{"compound": "β-Ga2O3 (010) surface without adsorbates", "system": "surface O atom (bonded to Ga, and to Hf of the adsorbate; 0.8 Å above the adsorbate-free surface's top heavy atom) beside the adsorbed product of the step Hf(NMe2)4 → Hf(NMe2)3* + NMe2*, coverage 0.73 per nm²", "method": "PBEsol ΔSCF on r2SCAN+rVV10 geometries", "remark": "its lab check passed, but had no case like this; the surface is metastable, as it has a lower form; the product may have lower forms", "binding energy Eb of the oxygen 1s level with respect to the vacuum level of the surface without adsorbates (calibrated to one measured line) [eV]": 536.63, "oxygen 1s core-electron binding energy shift (ΔCEBE) from the same level in the substrate [eV]": 0.20}
{"compound": "adsorbate-free Ta (110) facet", "system": "surface Ta atom (bonded to 2 H and 10 Ta, and to C and Si of the adsorbate; 0.2 Å above the adsorbate-free surface's top heavy atom) beside reacted SiHMe3 (split into C3H9Si (on Ta) and H (on Ta)), coverage 0.81 per nm²", "method": "PBEsol ΔSCF on r2SCAN+rVV10 geometries", "remark": "its lab check passed, but had no case like this; other products may be lower", "EB(Ta 4f7/2) (EF = 0, calibrated to one experimental line) [eV]": 22.24, "tantalum 4f7/2 core-electron binding energy shift (ΔCEBE) from the same level in the substrate [eV]": 0.67}
{"compound": "the reaction SiH3N(CH3)2* → SiH2N(CH3)2* + H* on Si-terminated tetragonal MoSi2(112) precovered with 5.6 I per nm²", "system": "1.24 nm² cell", "method": "rev-vdW-DF2", "remark": "this method missed its lab check on clean surfaces' barriers; the surface itself rearranges; the layer rearranges into a higher form than its reference, and a lower one may exist; the search may have missed a lower arrangement of the layer; it binds differently on the clean surface", "transition-state energy relative to that on the clean surface, both referenced to the gas phase [eV]": 1.00}
{"compound": "an extra Ag atom in amorphous SiBCN with 8% H", "system": "charge +1, mean over cells' lowest sites", "method": "r²SCAN", "remark": "the glass is a bond-switching model; the guest binds to a flaw of the glass in some cells", "net Bader charge of Ag [e]": 0.50, "spin moment of the whole cell (N↑ − N↓) [μ_B]": 0.0}